Relaxed structures from a DFT study of these cases:
- an O vacancy with 2 Al in place of 2 Hf beside it near the interface of amorphous HfO2 on amorphous SiO2
- an O vacancy near the interface of amorphous HfO2 on amorphous SiO2

They can include metastable forms and reference structures, such as a clean host or a free molecule. Learned potentials proposed many of the starting structures, and made any amorphous part.

A periodic cell (Al2Hf38O149Si35), relaxed in HSE06:
224
Lattice="11 0 0 0 11 0 0 0 24.3671" pbc="T T T"
O 6.989 3.623 0.086
Si 7.98 2.332 0.189
Hf 8.052 7.309 0.153
Hf 3.291 10.743 0.224
O 0.723 8.702 0.436
O 1.192 3.23 0.538
O 7.035 1.206 0.941
Hf 4.343 7.613 0.871
O 9.306 2.769 1.049
Hf 10.608 4.609 1.143
O 1.606 0.243 1.243
O 6.266 7.989 1.232
Hf 10.812 10.315 1.274
O 8.737 5.746 1.422
O 9.049 8.66 1.42
Hf 7.295 10.037 1.508
O 4.002 0.854 1.846
O 3.421 9.257 1.896
O 9.064 0.111 1.982
Hf 2.243 2.086 2.05
O 0.639 5.898 2.29
O 3.491 6.682 2.443
O 4.229 3.358 2.459
Hf 5.692 1.93 2.632
O 0.235 1.504 2.928
O 0.274 9.096 2.925
O 5.886 10.746 2.929
O 7.421 2.963 2.976
Hf 9.285 1.862 3.099
O 9.861 4.096 3.205
Hf 7.927 4.958 3.185
Hf 1.735 7.651 3.23
O 7.619 9.13 3.338
O 1.627 3.515 3.364
Hf 9.417 8.283 3.456
Hf 3.814 10.449 3.519
Hf 4.058 5.047 3.633
O 6.017 5.464 3.616
O 2.613 1.007 3.91
O 8.461 6.633 4.218
Hf 0.429 5.016 4.29
O 8.283 0.567 4.414
O 0.055 7.162 4.474
O 2.868 8.749 4.467
O 5.369 1.62 4.556
O 2.261 5.976 4.578
Hf 1.15 2.005 4.933
Hf 6.78 10.062 4.895
O 10.043 2.32 5.177
O 3.887 3.828 5.257
O 4.784 10.145 5.259
O 7.699 4.421 5.388
O 9.348 9.076 5.379
O 0.346 0.154 5.533
O 6.245 8.132 5.484
O 4.529 6.24 5.574
O 1.303 3.874 5.788
Hf 6.633 6.183 5.782
O 10.235 5.306 5.971
Hf 9.329 0.343 6.126
Hf 4.233 8.285 6.148
Hf 4.441 2.124 6.233
Hf 10.035 7.357 6.283
Hf 9.122 3.639 6.495
Hf 2.81 5.141 6.538
O 2.367 1.455 6.606
O 7.466 10.582 6.747
O 8.229 6.829 7.037
O 8.464 1.844 7.177
O 0.52 8.343 7.229
Hf 1.281 10.542 7.173
O 2.915 9.482 7.256
O 5.947 2.802 7.364
O 3.294 6.891 7.597
O 4.783 0.626 7.682
O 3.49 3.628 7.79
O 6.071 5.707 7.833
O 1.227 5.632 7.947
O 5.131 8.671 7.944
O 10.389 10.794 7.918
O 0.339 2.927 8.125
Hf 6.825 0.968 8.223
O 9.034 4.284 8.397
Hf 2.179 2.342 8.74
Hf 1.632 7.504 8.745
O 2.109 0.318 8.917
Hf 7.851 6.01 8.909
Hf 4.074 10.195 8.916
Hf 5.247 3.792 9.148
Hf 10.992 4.581 9.2
O 9.879 6.548 9.273
Hf 4.854 7.177 9.371
O 6.136 10.418 9.511
O 8.553 0.955 9.659
O 3.168 8.368 9.7
O 6.358 2.188 9.797
O 6.881 7.493 9.838
O 4.346 5.398 9.946
O 0.43 8.954 9.868
Hf 10.165 10.729 9.899
O 3.842 2.397 10.062
O 7.047 4.536 10.064
O 1.48 3.561 10.289
Hf 8.134 2.834 10.522
O 1.101 6.289 10.581
O 9.04 9.228 10.738
O 9.946 3.767 10.878
Hf 10.353 7.59 10.911
Hf 7.001 9.339 10.923
O 0.01 1.025 11.044
O 3.836 10.769 11.164
O 5.034 8.479 11.255
Al 3.946 1.539 11.599
Hf 0.431 2.77 11.818
O 8.86 6.641 11.897
Si 4.082 9.475 12.135
O 7.144 10.874 12.119
Al 1.608 6.014 12.316
O 2.405 1.884 12.448
O 7.802 2.392 12.362
O 5.275 1.708 12.675
O 0.442 7.333 12.721
Si 6.793 1.236 12.912
O 7.125 8.244 12.946
O 2.746 8.967 12.915
O 0.756 4.594 13.073
O 3.072 6.169 13.22
Si 8.254 7.102 13.287
O 5.052 9.844 13.408
O 0.313 2.236 13.786
Si 1.718 1.47 13.89
O 1.443 10.902 13.973
Si 6.022 8.751 14.088
O 7.577 5.938 14.152
O 9.38 7.879 14.183
Si 10.936 7.478 14.279
Si 2.085 9.489 14.321
O 5.185 7.413 14.36
O 7.166 0.98 14.486
O 9.429 4.152 14.499
Si 4.089 6.202 14.453
Si 0.022 4.496 14.588
O 4.797 4.743 14.638
O 0.877 8.598 14.903
O 2.692 1.925 15.05
O 0.156 6.08 15.002
Si 8.177 4.884 15.226
O 6.935 9.443 15.224
O 3.152 9.58 15.522
O 6.996 3.916 15.746
Si 7.493 10.94 15.651
O 0.599 3.824 15.928
O 3.428 6.515 15.917
Si 5.389 3.976 15.952
O 9.053 10.997 16.144
O 4.849 2.482 16.229
Si 3.354 1.968 16.509
O 8.737 5.723 16.484
O 0.241 1.359 16.87
O 6.68 0.301 16.997
Si 3.321 9.965 17.079
O 3.243 0.55 17.236
Si 0.827 2.861 17.195
O 4.841 4.764 17.266
Si 4.247 6.269 17.299
Si 9.884 0.619 17.401
O 2.423 2.904 17.438
O 5.602 7.14 17.437
O 4.785 9.586 17.573
Si 8.892 5.74 18.079
O 2.335 9.147 18.052
Si 6.11 10.301 18.105
O 9.049 1.756 18.214
O 10.283 6.437 18.489
O 3.266 6.66 18.509
O 7.075 9.049 18.45
O 10.222 10.498 18.522
O 0.113 3.336 18.566
O 8.685 4.263 18.664
Si 6.525 7.545 18.695
O 7.778 6.597 18.802
Si 9.602 3.022 19.064
Si 2.59 7.986 19.162
O 5.871 0.138 19.45
O 1.192 7.589 19.763
Si 10.662 7.178 19.874
O 5.782 7.336 20.103
Si 9.812 10.148 20.059
O 9.837 8.541 20.186
O 3.518 8.51 20.398
O 8.335 10.692 20.415
Si 6.909 0.4 20.649
O 9.531 2.792 20.668
O 7.073 1.988 20.806
O 10.453 6.126 21.091
O 10.839 10.873 21.096
Si 4.624 7.604 21.177
Si 8.225 2.764 21.627
O 3.889 6.251 21.666
O 7.703 4.24 21.993
O 6.228 10.829 21.985
O 5.351 8.384 22.415
O 0.981 1.841 22.538
Si 0.397 0.309 22.551
Si 10.662 6.551 22.645
O 1.032 7.476 22.559
O 5.143 4.21 22.698
O 2.558 4.092 22.762
Si 3.824 5.137 22.859
O 1.697 10.263 22.859
O 8.459 1.979 23.036
O 9.415 7.412 23.136
Si 6.112 9.665 23.062
Si 6.637 4.58 23.174
Si 1.944 2.769 23.48
Si 1.566 8.676 23.461
O 6.775 6.101 23.598
O 10.801 5.32 23.69
O 10.427 0.02 23.779
O 7.508 9.317 23.799
O 3.14 8.64 23.855
O 3.075 1.765 24.076
O 3.88 5.952 24.242
O 5.254 10.217 24.332

A periodic cell (Al2Hf38O149Si35, charge -1, net moment 1 μB), relaxed in HSE06:
224
Lattice="11 0 0 0 11 0 0 0 24.3671" pbc="T T T"
O 7.008 3.639 0.118
Si 8.027 2.367 0.212
Hf 8.021 7.329 0.164
Hf 3.224 10.774 0.296
O 0.74 8.656 0.385
O 1.16 3.265 0.545
O 7.095 1.208 0.942
Hf 4.326 7.646 0.911
O 9.342 2.81 1.075
Hf 10.609 4.689 1.125
Hf 10.792 10.257 1.149
O 6.251 8.035 1.244
O 1.505 0.313 1.272
O 9.059 8.729 1.361
O 8.731 5.817 1.465
Hf 7.321 10.071 1.501
O 3.971 0.869 1.892
O 3.337 9.283 1.949
O 9.187 0.18 1.99
Hf 2.29 2.216 2.104
O 0.642 5.987 2.224
O 4.404 3.344 2.398
O 3.514 6.743 2.5
Hf 5.768 1.915 2.656
O 0.281 9.152 2.887
O 5.866 10.724 2.901
O 7.5 2.955 3.011
O 0.409 1.864 3.102
Hf 9.358 1.912 3.134
O 2.071 3.954 3.115
O 9.925 4.144 3.202
Hf 7.949 4.962 3.268
Hf 1.757 7.732 3.255
O 7.634 9.147 3.294
Hf 9.441 8.313 3.407
Hf 3.958 4.976 3.576
Hf 3.787 10.509 3.564
O 6.037 5.428 3.666
O 2.626 1.093 3.974
Hf 0.532 5.045 4.21
O 8.469 6.683 4.28
O 8.268 0.575 4.352
O 0.035 7.166 4.372
O 5.367 1.586 4.554
O 2.273 6.079 4.65
O 2.797 8.843 4.561
Hf 6.754 10.077 4.862
Hf 1.151 1.859 5.138
O 10.055 2.227 5.207
O 3.972 3.885 5.279
O 9.351 9.1 5.295
O 4.762 10.144 5.269
O 7.821 4.448 5.413
O 6.224 8.133 5.441
O 1.39 3.811 5.612
O 4.543 6.289 5.627
Hf 6.619 6.168 5.74
O 0.369 0.092 5.819
O 10.335 5.3 5.92
Hf 9.261 0.319 6.112
Hf 9.944 7.285 6.169
Hf 4.246 8.305 6.163
Hf 4.498 2.166 6.269
Hf 9.282 3.632 6.574
Hf 2.857 5.152 6.553
O 2.513 1.545 6.703
O 7.374 10.668 6.676
O 8.192 6.821 7.027
O 0.509 8.105 7.101
O 8.495 1.864 7.166
O 6.017 2.925 7.317
Hf 0.848 10.109 7.481
O 4.957 0.628 7.575
O 3.392 6.923 7.648
O 0.199 3.083 7.904
O 3.537 3.685 7.885
O 1.31 5.569 7.899
O 6.066 5.728 7.902
O 5.156 8.791 7.859
O 2.726 9.455 7.853
O 9.867 10.395 7.88
Hf 6.881 1.091 8.224
O 8.991 4.336 8.418
Hf 1.995 2.252 8.633
Hf 1.71 7.41 8.723
O 0.975 0.528 8.918
Hf 5.384 4.066 8.999
Hf 7.976 6.118 8.953
Hf 4.243 10.374 8.985
Hf 10.988 4.609 9.238
O 9.967 6.553 9.239
Hf 4.957 7.375 9.339
O 0.524 8.947 9.618
O 6.253 10.537 9.568
O 8.526 1.179 9.661
O 6.985 7.665 9.712
O 3.533 1.437 9.759
O 6.26 2.405 9.753
Hf 10.132 10.936 9.899
O 7.066 4.727 10.132
O 4.209 5.396 10.112
O 1.445 3.431 10.207
O 3.092 7.68 10.239
O 1.169 6.165 10.439
Hf 8.076 2.969 10.627
O 9.175 9.312 10.752
O 9.935 3.796 10.884
Hf 10.517 7.668 10.904
Hf 7.136 9.372 10.958
Al 2.9 6.128 11.16
O 3.741 10.432 11.211
O 10.662 1.086 11.312
O 5.226 8.34 11.335
Al 3.793 1.213 11.501
O 8.928 6.717 11.765
Hf 0.432 2.794 11.954
O 7.239 10.916 12.133
Si 4.171 9.225 12.203
O 2.383 1.835 12.359
O 7.595 2.496 12.424
O 5.155 1.528 12.504
O 0.457 7.594 12.614
O 3.422 6.011 12.822
Si 6.688 1.225 12.894
O 7.268 8.275 12.941
O 2.939 8.63 13.072
O 0.687 4.326 13.238
Si 8.373 7.085 13.213
O 5.14 9.767 13.419
O 0.319 1.82 13.776
Si 1.826 1.383 13.861
O 7.667 5.866 13.99
O 2.084 10.823 14.015
Si 6.135 8.686 14.084
Si 4.218 6.103 14.205
Si 0.041 7.524 14.162
O 9.443 7.814 14.183
O 5.349 7.302 14.28
Si 2.305 9.306 14.414
O 6.981 0.97 14.489
O 4.88 4.645 14.517
O 9.463 4.13 14.653
Si 0.046 4.564 14.677
O 0.918 8.658 14.898
O 2.703 2.154 14.957
O 0.248 6.15 14.953
Si 8.179 4.914 15.201
O 6.978 9.411 15.252
O 3.429 6.447 15.614
O 3.31 9.246 15.681
Si 7.404 10.954 15.651
O 7.01 3.954 15.766
Si 5.401 3.987 15.907
O 0.6 3.883 16.03
O 8.952 0.107 16.152
O 4.862 2.506 16.253
Si 3.345 2.003 16.413
O 8.643 5.861 16.425
O 0.201 1.383 16.892
O 6.542 0.264 16.981
O 3.201 0.508 16.951
O 4.803 4.858 17.147
Si 4.179 6.352 17.06
Si 3.288 9.939 17.132
Si 0.836 2.862 17.231
O 5.509 7.266 17.276
Si 9.829 0.672 17.398
O 2.434 2.831 17.463
O 4.651 9.659 17.91
Si 8.794 5.801 18.014
O 2.189 9.265 18.105
O 3.167 6.781 18.24
Si 6.069 10.333 18.185
O 9.033 1.793 18.275
O 10.139 6.555 18.458
O 7.02 9.053 18.472
O 10.143 10.507 18.486
O 0.15 3.329 18.624
O 8.719 4.305 18.58
Si 6.397 7.557 18.598
O 7.594 6.539 18.733
Si 9.616 3.083 19.068
Si 2.505 8.003 19.083
O 5.95 0.236 19.496
O 1.154 7.475 19.693
Si 10.602 7.204 19.85
O 5.629 7.308 19.989
Si 9.826 10.197 20.046
O 9.862 8.598 20.22
O 3.399 8.464 20.372
O 8.377 10.747 20.494
Si 6.958 0.474 20.711
O 9.54 2.918 20.682
O 7.109 2.062 20.857
O 10.918 10.934 21.013
O 10.37 6.157 21.068
Si 4.556 7.618 21.132
Si 8.258 2.853 21.658
O 3.877 6.268 21.708
O 7.702 4.312 22.041
O 6.246 10.919 22.036
O 5.333 8.458 22.302
Si 0.425 0.323 22.497
O 1.003 1.854 22.545
O 1.003 7.506 22.489
Si 10.623 6.588 22.613
O 5.133 4.222 22.748
O 2.554 4.113 22.797
Si 3.817 5.159 22.903
O 1.714 10.273 22.85
Si 6.06 9.705 23.05
O 8.521 2.055 23.056
O 9.381 7.441 23.139
Si 6.623 4.602 23.221
Si 1.587 8.668 23.413
Si 1.93 2.792 23.514
O 6.727 6.127 23.643
O 10.78 5.357 23.652
O 10.402 10.985 23.668
O 7.45 9.334 23.8
O 3.142 8.636 23.862
O 3.058 1.801 24.137
O 3.874 5.975 24.289
O 5.175 10.233 24.312

A periodic cell (Al2Hf38O149Si35, charge -2), relaxed in HSE06:
224
Lattice="11 0 0 0 11 0 0 0 24.3671" pbc="T T T"
O 6.948 3.713 0.057
Si 7.9 2.395 0.175
Hf 8.035 7.327 0.18
Hf 3.292 10.812 0.157
O 0.629 8.758 0.421
O 1.198 3.194 0.523
O 6.914 1.296 0.903
Hf 4.301 7.676 0.871
O 9.23 2.816 1.034
O 1.584 0.21 1.092
Hf 10.563 4.625 1.143
O 6.232 7.999 1.222
Hf 10.719 10.401 1.288
O 9.009 8.714 1.401
O 8.74 5.807 1.488
Hf 7.204 10.059 1.491
O 3.882 0.957 1.842
O 8.906 0.156 1.912
O 3.398 9.302 1.897
Hf 2.003 1.968 2.079
O 0.679 5.824 2.261
O 4.31 3.53 2.513
O 3.499 6.751 2.453
Hf 5.611 2.011 2.624
O 0.077 1.276 2.656
O 0.235 9.141 2.909
O 5.799 10.77 2.888
O 7.368 3.01 2.993
Hf 9.21 1.873 3.08
O 9.849 4.088 3.197
Hf 1.707 7.68 3.247
Hf 7.958 4.965 3.318
O 7.557 9.136 3.312
O 1.431 3.334 3.415
Hf 9.386 8.315 3.428
Hf 3.748 10.478 3.519
Hf 4.12 5.165 3.687
O 6.074 5.585 3.723
O 2.428 0.925 3.905
Hf 0.464 4.987 4.292
O 8.474 6.697 4.317
O 8.214 0.588 4.35
O 0.017 7.144 4.384
O 5.241 1.624 4.525
O 2.263 5.979 4.539
O 2.794 8.78 4.496
Hf 6.699 10.094 4.856
Hf 1.193 1.989 5.12
O 10.09 2.282 5.106
O 4.714 10.172 5.243
O 3.968 3.915 5.293
O 9.364 9.116 5.31
O 7.788 4.462 5.434
O 6.201 8.183 5.516
O 4.497 6.352 5.608
O 0.365 0.167 5.751
O 1.385 3.914 5.783
Hf 6.608 6.223 5.81
O 10.269 5.316 5.952
Hf 9.276 0.31 6.07
Hf 9.941 7.307 6.219
Hf 4.198 8.405 6.239
Hf 4.495 2.196 6.289
O 2.501 1.649 6.649
Hf 9.264 3.61 6.6
Hf 2.863 5.183 6.599
O 7.368 10.649 6.662
O 8.158 6.867 7.038
O 8.485 1.841 7.114
O 0.55 8.129 7.108
O 6.032 2.891 7.359
O 2.843 9.685 7.44
Hf 0.903 10.154 7.353
O 4.914 0.624 7.59
O 3.393 6.942 7.679
O 9.899 10.424 7.818
O 0.129 3.103 7.912
O 3.544 3.717 7.912
O 1.302 5.609 7.88
O 6.029 5.707 7.903
O 5.153 8.807 7.957
Hf 6.871 1.024 8.21
O 8.944 4.321 8.424
Hf 1.954 2.321 8.619
O 1.051 0.52 8.833
Hf 1.708 7.482 8.788
Hf 7.884 6.087 8.954
Hf 4.133 10.415 9.044
Hf 5.38 3.938 9.079
O 9.819 6.605 9.145
Hf 10.963 4.72 9.215
Hf 4.899 7.375 9.381
O 8.528 1.093 9.603
O 0.488 9.025 9.598
O 6.169 10.511 9.578
O 3.519 1.468 9.678
O 3.236 8.487 9.744
O 6.307 2.295 9.777
O 6.931 7.628 9.768
Hf 10.197 10.894 9.833
O 7.052 4.636 10.143
O 4.343 5.565 10.097
O 1.429 3.513 10.174
O 0.983 6.376 10.279
Hf 8.157 2.898 10.576
O 9.142 9.337 10.698
O 9.944 3.86 10.879
Hf 10.471 7.662 10.859
Hf 7.127 9.389 10.948
O 10.671 1.165 11.19
O 5.164 8.452 11.264
O 3.851 10.668 11.274
Al 3.936 1.576 11.461
Al 3.984 4.67 11.615
O 8.907 6.668 11.761
Hf 0.445 2.838 11.931
Si 4.16 9.366 12.18
O 7.241 10.88 12.185
O 2.4 1.89 12.333
O 7.721 2.444 12.392
O 5.237 1.575 12.632
O 0.369 7.632 12.59
Si 6.768 1.233 12.929
O 3.833 5.837 12.927
O 7.227 8.197 12.919
O 2.905 8.681 12.952
Si 8.348 7.012 13.21
O 0.733 4.323 13.279
O 5.139 9.728 13.456
O 0.346 1.812 13.735
Si 1.867 1.413 13.823
O 7.685 5.774 14.02
O 2.128 10.858 14.016
Si 0.006 7.535 14.139
Si 6.174 8.688 14.105
O 9.395 7.748 14.205
Si 2.273 9.312 14.316
Si 4.447 6.031 14.384
O 7.111 1.008 14.523
O 5.463 7.309 14.496
Si 0.119 4.588 14.722
O 5.117 4.586 14.714
O 9.54 4.142 14.756
O 0.869 8.714 14.825
O 2.753 2.18 14.936
O 0.303 6.185 14.958
O 7.067 9.437 15.22
Si 8.238 4.905 15.283
O 3.28 9.147 15.575
O 3.56 6.307 15.747
Si 7.519 10.955 15.653
O 7.164 3.891 15.967
O 9.073 0.078 16.138
O 0.694 3.917 16.081
Si 5.549 3.877 16.096
O 4.937 2.4 16.313
Si 3.392 1.945 16.385
O 8.667 5.936 16.461
O 3.2 0.43 16.852
O 0.273 1.382 16.893
O 6.701 0.239 17.02
Si 3.329 9.858 17.008
Si 4.263 6.209 17.211
Si 0.913 2.852 17.253
O 4.893 4.715 17.336
Si 9.907 0.662 17.399
O 5.589 7.122 17.428
O 2.512 2.767 17.471
O 4.747 9.594 17.683
Si 8.902 5.826 18.04
O 2.28 9.183 18.035
Si 6.108 10.274 18.141
O 9.094 1.789 18.252
O 3.206 6.675 18.339
O 8.834 4.309 18.539
O 10.268 6.555 18.47
O 7.042 9.006 18.514
O 10.199 10.507 18.507
O 0.23 3.28 18.666
Si 6.492 7.493 18.709
O 7.749 6.548 18.855
Si 9.676 3.065 19.067
Si 2.573 7.98 19.081
O 5.87 0.152 19.463
O 1.217 7.558 19.766
Si 10.671 7.22 19.882
Si 9.802 10.19 20.049
O 5.74 7.245 20.108
O 9.875 8.59 20.223
O 3.525 8.506 20.298
O 8.316 10.705 20.414
Si 6.904 0.434 20.655
O 9.504 2.897 20.672
O 7.066 2.024 20.775
O 10.439 6.156 21.085
Si 4.58 7.614 21.146
O 10.802 10.959 21.072
Si 8.187 2.833 21.608
O 3.8 6.3 21.665
O 7.634 4.303 21.95
O 6.224 10.884 22.003
O 5.297 8.445 22.354
Si 0.349 0.354 22.543
O 0.919 1.891 22.517
Si 10.638 6.567 22.649
O 1 7.5 22.578
O 5.091 4.283 22.68
O 2.509 4.136 22.762
O 1.633 10.287 22.812
Si 3.762 5.191 22.864
O 8.397 2.051 23.021
Si 6.096 9.681 23.04
Si 6.588 4.655 23.145
O 9.379 7.408 23.139
Si 1.938 2.773 23.444
Si 1.499 8.729 23.474
O 6.738 6.175 23.564
O 10.767 5.324 23.68
O 10.367 0.077 23.762
O 7.482 9.312 23.77
O 3.109 1.732 23.855
O 3.084 8.704 23.852
O 3.826 6.014 24.238
O 5.251 10.207 24.337

A periodic cell (Al2Hf38O149Si35, charge -2), relaxed in HSE06:
224
Lattice="11 0 0 0 11 0 0 0 24.3671" pbc="T T T"
O 6.969 3.598 0.127
Hf 7.993 7.335 0.137
Si 7.97 2.299 0.188
Hf 3.178 10.717 0.32
O 0.678 8.586 0.42
O 1.081 3.229 0.528
O 7.038 1.144 0.929
Hf 4.285 7.6 0.917
O 9.296 2.751 1.028
Hf 10.567 4.664 1.101
Hf 10.732 10.174 1.212
O 1.438 0.239 1.315
O 8.687 5.705 1.267
O 6.21 8.053 1.262
O 8.987 8.647 1.453
Hf 7.307 10.028 1.57
O 3.903 0.807 1.907
O 3.34 9.254 1.938
O 9.143 0.152 2.012
Hf 2.228 2.167 2.085
O 0.501 6.005 2.267
O 4.286 3.235 2.362
O 3.39 6.708 2.451
Hf 5.686 1.842 2.659
O 7.42 2.869 2.919
O 5.789 10.699 2.916
O 1.961 3.932 3.044
Hf 7.782 4.883 2.968
O 0.208 9.084 2.962
O 0.345 1.854 3.1
Hf 9.316 1.896 3.126
O 9.804 4.134 3.138
O 5.877 5.432 3.33
Hf 1.679 7.653 3.296
O 7.663 9.268 3.425
Hf 3.833 4.902 3.48
Hf 9.396 8.282 3.624
Hf 3.688 10.463 3.596
O 8.216 6.631 3.95
O 2.584 1.106 3.975
Hf 0.378 5.037 4.24
O 8.267 0.602 4.414
O 2.795 8.783 4.536
O 5.447 1.565 4.627
O 2.226 6.021 4.574
O 10.982 7.105 4.554
Hf 6.658 10.242 4.895
Hf 1.086 1.927 5.117
O 7.489 4.41 5.147
O 9.969 2.318 5.196
O 3.966 3.842 5.212
Hf 6.604 6.314 5.347
O 4.644 10.242 5.348
O 6.139 8.28 5.353
O 9.312 8.902 5.542
O 1.361 3.852 5.564
O 4.546 6.323 5.559
O 0.297 0.126 5.653
O 10.068 5.2 5.838
Hf 9.257 0.322 6.196
Hf 4.228 8.335 6.222
Hf 4.46 2.15 6.314
Hf 8.859 3.652 6.351
Hf 2.851 5.196 6.468
Hf 10.034 7.187 6.563
O 2.439 1.433 6.681
O 7.365 10.633 6.733
O 7.961 6.636 6.839
O 0.557 8.471 7.096
O 8.416 1.849 7.175
Hf 1.128 10.453 7.345
O 1.062 5.892 7.406
O 5.956 2.832 7.455
O 2.912 9.516 7.487
O 3.389 6.815 7.668
O 0.384 3.023 7.825
O 3.502 3.698 7.763
O 4.788 0.643 7.85
O 10.183 10.755 7.946
O 5.218 8.598 7.987
O 8.951 4.347 8.202
Hf 6.889 1.013 8.341
O 5.814 5.63 8.25
Hf 1.712 7.628 8.593
Hf 2.108 2.397 8.686
O 9.737 6.812 8.716
Hf 10.964 4.708 8.865
Hf 7.783 5.993 8.856
Hf 4.332 10.075 9.035
O 1.457 0.518 9.066
Hf 5.289 3.8 9.277
Hf 4.886 7.09 9.491
O 6.355 10.363 9.514
O 8.644 1.06 9.663
O 3.255 8.322 9.743
O 0.565 9.085 9.687
O 6.91 7.519 9.819
O 6.427 2.224 9.89
O 0.91 6.375 9.943
O 1.462 3.768 9.96
Hf 10.403 10.997 9.98
O 3.818 2.406 10.065
O 7.128 4.524 10.133
O 10.008 3.976 10.533
O 4.265 5.367 10.453
Hf 8.313 2.861 10.61
Hf 10.516 7.637 10.731
O 9.256 9.404 10.743
Hf 7.247 9.289 10.956
O 4.019 10.765 11.148
O 10.826 1.463 11.22
O 5.147 8.517 11.229
Al 3.977 1.533 11.598
O 8.887 6.682 11.557
Hf 0.62 3.284 11.794
Al 3.126 5.146 11.935
Si 4.219 9.476 12.178
O 7.172 10.835 12.162
O 2.427 1.749 12.419
O 7.859 2.382 12.417
O 0.507 7.439 12.397
O 5.315 1.692 12.678
Si 6.838 1.227 12.926
O 10.694 4.541 12.947
O 7.292 8.097 12.909
O 2.789 9.193 12.869
O 3.71 6.339 13.13
Si 8.424 6.86 13.08
O 5.192 9.649 13.489
Si 1.8 1.511 13.898
O 0.651 2.647 13.92
O 7.761 5.627 13.896
Si 0.17 7.22 13.96
O 9.556 7.481 14.04
O 1.266 10.989 14.033
Si 6.302 8.66 14.121
Si 1.992 9.556 14.248
O 7.186 0.993 14.514
Si 4.406 6.243 14.55
Si 0.005 4.26 14.571
O 5.627 7.33 14.697
O 0.921 8.461 14.693
O 4.884 4.694 14.759
O 0.524 5.871 14.752
O 9.451 3.931 15.046
O 2.869 1.77 15.055
O 7.261 9.443 15.153
Si 8.204 4.876 15.284
O 3.045 9.668 15.471
Si 7.675 10.954 15.62
O 7.023 3.987 15.942
O 3.574 6.566 15.931
O 9.24 0.108 16.055
O 0.674 3.893 16.079
Si 5.431 3.942 16.09
O 4.947 2.425 16.334
O 8.584 5.996 16.418
Si 3.439 1.903 16.547
O 0.385 1.373 16.937
O 6.933 0.199 17.034
Si 3.398 9.947 17.001
O 3.328 0.509 17.328
Si 0.937 2.897 17.269
O 4.929 9.58 17.288
Si 9.995 0.669 17.379
O 4.795 4.715 17.374
Si 4.214 6.219 17.377
O 2.542 2.873 17.469
O 5.532 7.091 17.681
Si 8.915 5.843 17.979
O 2.501 9.1 18.034
Si 6.175 10.231 18.048
O 9.146 1.786 18.207
O 8.875 4.313 18.449
O 10.288 6.584 18.398
O 3.141 6.552 18.534
O 10.237 10.497 18.484
O 7.037 8.971 18.591
O 0.254 3.28 18.703
O 7.806 6.521 18.904
Si 6.538 7.458 18.864
Si 9.684 3.072 19.032
Si 2.602 7.949 19.159
O 5.848 0.117 19.359
Si 10.637 7.257 19.821
O 1.158 7.727 19.759
Si 9.794 10.188 20.013
O 9.776 8.585 20.18
O 5.86 7.215 20.303
O 3.571 8.424 20.387
O 8.33 10.772 20.353
Si 6.863 0.394 20.579
O 9.432 2.891 20.632
O 6.99 1.983 20.796
O 10.414 6.173 21.014
O 10.831 10.886 21.061
Si 4.621 7.543 21.261
Si 8.143 2.779 21.6
O 3.836 6.216 21.747
O 6.201 10.754 21.893
O 7.604 4.241 22.012
Si 0.348 0.267 22.542
O 0.979 7.483 22.501
O 5.286 8.365 22.504
O 0.93 1.799 22.557
Si 10.604 6.559 22.584
O 2.504 4.052 22.794
O 5.082 4.164 22.783
Si 3.764 5.094 22.933
O 1.647 10.228 22.885
O 8.405 1.987 23.008
O 9.346 7.403 23.101
Si 6.033 9.698 23.071
Si 6.578 4.562 23.229
Si 1.857 2.743 23.517
Si 1.532 8.629 23.453
O 10.777 5.328 23.614
O 6.686 6.09 23.652
O 10.342 10.925 23.725
O 7.427 9.36 23.831
O 3.086 8.595 23.895
O 2.972 1.76 24.173
O 5.115 10.319 24.247
O 3.818 5.907 24.316
